According to LDA, an Ir-on-Ru substitution in Sr2CaRuO6 in P21/c (1 in 4) has an average DOS within approximately ±0.4 eV of the Fermi level of 0.522 states/eV per atom, a spin polarization around the Fermi energy of 25.39 %, a net spin magnetization integrated over the cell of 5.942 μ_B and a maximum atom-resolved spin moment of 0.976 μ_B. According to PBEsol, BaIr8P4 in I4/m has an E_f of -0.52 eV per atom. At the r2SCAN level, the (001) rock-salt SrS surface (14.9 Å film) shows an average nearest-neighbor distance ⟨d_NN⟩ of 2.996 Å, a slab thickness between the outermost nuclei of 12.10 Å and a smallest interatomic separation of 2.964 Å. According to r²SCAN+rVV10, a neutral missing Si atom in Cr5MnSi2 in P-4m2 (32-atom cell) has an average DOS within approximately ±0.4 eV of the Fermi level of 0.721 states/eV per atom. According to PBEsol+U, a Te-on-Zn substitution in ZnO (1 in 18) has a theoretical largest eigenvalue gap in the neighborhood of the Fermi level of 1.190 eV and a theoretical E_gap (HOMO-LUMO) of 0.172 eV. In the lab, undoped ZnO (P63mc) shows a band gap of 3.2 eV (bulk). According to PBEsol, Mg2ScSn3 in Cmmm has an average volume per atom of 22.5 Å^3/atom. According to MVS, a neutral Ta vacancy (site 4 of 5) in Ta14WMo in P4/mmm (32-atom cell) has an average DOS within approximately ±0.4 eV of the Fermi level of 1.046 states/eV per atom. At the r2SCAN level, a neutral missing O atom (next to 2 Ti) in Sr3TaTi2O9 in P-3m1 (30-atom cell, from the pure elements) shows an E_form of 6.70 eV. At the LDA level, a neutral missing Br atom in TlGeSbBr6 in P312 (27-atom cell, from the pure elements) (remark: doubtful: it includes the strain energy of another functional's geometry) shows an E_form of 2.59 eV. At the PET-OMat-S (machine-learned potential) level, a neutral missing Rh atom (site 3 of 3) in La2Rh4AlGe3 in P-4m2 (30-atom cell, from the pure elements) shows an E_form of 1.54 eV. According to LDA, RbBe4As3 in P4/mmm has a theoretical largest eigenvalue gap in the neighborhood of the Fermi level of 0.404 eV and a theoretical E_gap (HOMO-LUMO) of 0.404 eV. According to GAM, neutral antisite Ga on the As sublattice (site 1 of 3) in Ga6NP2As3 in C2 (36-atom cell, from the pure elements) (remark: doubtful: it includes the strain energy of another functional's geometry) has an E_form of 2.25 eV.